Computed values

[r²SCAN+rVV10] orthorhombic Mn2TeS (111) surface (Pmn21): γ_surf = 0.57 J m⁻²
[r²SCAN+rVV10] orthorhombic LiScAu intermetallic (Cmcm), (010) facet: vacuum work function = 2.65 eV
[r2SCAN] tetragonal Mn5SiB2 (110) surface (I4/mcm): γ_surf = 2.42 J m⁻²
[r²SCAN+rVV10] orthorhombic nickel niobium telluride (NiNb4Te4) (Pbam): calculated band-gap energy = 0.00 eV
[r2SCAN] rhombohedral lithium scandium titanium carbide (Li5Sc2Ti6C3) (R-3m): volume per atom = 17.0 Å³/atom
[r²SCAN+rVV10] monoclinic NO2B2F7 (C2/c): volume per atom = 12.6 Å³/atom
[PBEsol] Ni3CdZn2Al12 (P4/mmm), (001) surface, no spin: γ_surf = 1.05 J m⁻²
[r2SCAN] triclinic WSmO3N (P-1): shear elastic modulus = 47 GPa, Young's modulus of elasticity = 125 GPa
[r2SCAN] monoclinic NbTi4C3N2 (C2/m): volumetric mass density = 5.72 g/cm^3, energy above the lowest-energy combination of other phases = 26 meV per atom, cohesive energy Ec = 7.06 eV/atom, total DOS at the Fermi energy = 0.33 per eV per atom
[r²SCAN+rVV10] rhombohedral As3Se2 (R-3m): volumetric mass density = 5.66 g/cm^3, energy above the lowest-energy combination of other phases = 70 meV per atom, cohesive energy Ec = 2.94 eV/atom, total DOS at the Fermi energy = 0.41 per eV per atom
[r2SCAN] orthorhombic tungsten nitride (W7N) (Amm2): energy above the lowest-energy combination of other phases = 82 meV per atom, total DOS at the Fermi energy = 0.46 per eV per atom
[r2SCAN] orthorhombic strontium lanthanum gallium oxide (SrLaGa3O7) (Cmm2): bulk modulus B0 = 108 GPa
[r²SCAN+rVV10] tetragonal Sc4SbTe3 (I4/mmm): volumetric mass density = 5.65 g/cm^3, energy above the lowest-energy combination of other phases = 50 meV per atom, cohesive energy Ec = 4.67 eV/atom, total DOS at the Fermi energy = 0.58 per eV per atom
[r²SCAN+rVV10] trigonal La3K5As2S2 (P-3m1): volumetric mass density = 2.74 g/cm^3, energy above the lowest-energy combination of other phases = 22 meV per atom, cohesive energy Ec = 3.80 eV/atom, total DOS at the Fermi energy = 0.35 per eV per atom
[r2SCAN] hexagonal LiRu7Rh4 intermetallic (P-6m2): calculated band-gap energy = 0.00 eV
[r2SCAN] monoclinic Nb4CN2 (P2/m): net spin moment = 0.00 μ_B/atom
[r2SCAN] Tb2Ni6Al9Sn (P6/mmm): formation energy = -0.63 eV/atom
[Boltzmann equation in PET-MAD, on a structure that the potential relaxed and DFT didn't] Cu4B9Se9 (P-1), temperature: 300: average lattice thermal conductivity at room temperature from the Boltzmann transport equation with a machine-learned potential = 0.46 W/(m K), MLIP-BTE lattice thermal conductivity κL in the best-conducting direction at room temperature = 0.56 W/(m K), phonon thermal conductivity κph in the direction where it is lowest, from the Boltzmann equation with an ML potential at room temperature = 0.38 W/(m K), κL,max/κL,min at room temperature (MLIP, BTE) = 1.47, direction-averaged LTC in the isotopically pure limit at room temperature (MLP-based phonon BTE) = 0.46 W/(m K), phonon ⟨Γ/ω⟩ at room temperature (MLIP, BTE) = 5.47 %
[Meep, on r²SCAN] tetragonal praseodymium ruthenium silicide (PrRu2Si2) (I4/mmm): dense L/S contrast of the mask = 98.5 %, reticle-induced offset in best focus between two pitches = 6.2 nm
[r2SCAN] cubic lithium cobalt silicide (LiCo2Si) (Fm-3m), (331) facet, spin-paired calculation: γ_surf = 2.36 J m⁻²
[HSE06, on the structure from r²SCANh] rhombohedral barium lead titanium oxide (BaPbTi2O6) (R3m): ion-clamped dielectric constant from the HSE06 hybrid functional = 5.49
[r²SCAN+rVV10] hexagonal yttrium ruthenium boride (YRu3B2) (P6/mmm), (21-31) facet: γ_surf = 2.68 J m⁻²
[r²SCAN+rVV10] Ba2HfNbO6 (Fm-3m): formation energy = -3.42 eV/atom
[HSE06] monoclinic ZrNF (zirconium nitride fluoride) (P21/m): valence band complexity factor Nv*K* from HSE06 = 2.1, hole mass mh along the lowest-mass direction with the HSE06 hybrid functional = 0.35 m_e, maximum effective mass of holes over all directions with the HSE06 hybrid functional = 5.63 m_e, minimum same-k energy spacing between the topmost valence band and the next near the valence band maximum in HSE06 = 1.23 eV, assured hole Fermi surface complexity factor (HSE06) = 2.1, assured DOS mass md* for holes from HSE06 = 1.23 m_e